First-principles data

With r2SCAN+rVV10, we obtain for the Ga₂ZnTi(101) surface (P4/mmm) a vacuum work function of 4.16 eV. With r2SCAN, we obtain for the SnCu₂CaSe₄(211) surface (I-4) (remark: may be polar) a surface energy per unit area of 0.41 J/m2. With r2SCAN+rVV10, we obtain for PtGeTe (P213) an average sound velocity vm of 2.96 km/s, a longitudinal sound velocity along the fastest direction of 4.93 km/s, a minimum acoustic velocity v_min over all propagation directions of 2.45 km/s, a characteristic acoustic impedance of the polycrystalline material of 49.3 MRayl and a κ_min (Cahill, 300 K) of 0.69 W/m·K. With r2SCAN, we obtain for Ag₃Na₅S₄ (Pccm) a magnetization M of 0.00 μB per atom.